Simulation summary

At the r²SCAN+rVV10 level, a free-standing HfO2 slab (parent phase: monoclinic P21/c, orientation: (111), cation layers: 5) (HCl adsorbed on both faces, 3 per 49 Å² on each) (remark: not checked against measurements; sensitive to the arrangement of H) shows a mean cation–O bond length for 4-coordinate O on the higher-vacuum-level side of 2.17 Å, a mean QTAIM charge of O coordinated by 4 cations at the surface with the higher vacuum level of -1.34 e, an average bond length of OH bonded to 2 cations on the surface with the higher vacuum level of 2.09 Å, an atoms-in-molecules (AIM) charge averaged over OH species bonded to 2 cations on the face with the higher-lying vacuum level of -0.69 e, an average bond length of H2O bonded to 1 cation on the surface with the higher vacuum level of 2.21 Å and a mean q_Bader of H2O bound to 1 cation (face with higher E_vac) of 0.05 e.
According to r²SCAN+rVV10, a free-standing (111) film of 8 cation layers cut from polar orthorhombic (Pca21) ZrO2 (polar axis c, with 1 × (F⁻ added on the positive face and O replaced by F on the negative face) per 46 Å² cell) (remark: not checked against measurements) has an average metal–oxygen bond distance for O bonded to 4 cations at the negatively poled surface of 2.19 Å and a mean Bader charge on O atoms coordinated to 4 cations on the negatively poled surface of -1.34 e.
According to r²SCAN+rVV10, a free-standing Hf0.5Zr0.5O2 slab (parent phase: monoclinic P21/c, orientation: (001), cation layers: 6) (Hf/Zr/Hf/Zr plane sequence, 2 substitutional NH on O sites per side per 27 Å² cell) (remark: not checked against measurements; sensitive to the arrangement of H) has a mean cation–O bond length for 4-coordinate O on the higher-vacuum-level side of 2.24 Å and a mean QTAIM charge of O coordinated by 4 cations at the surface with the higher vacuum level of -1.37 e.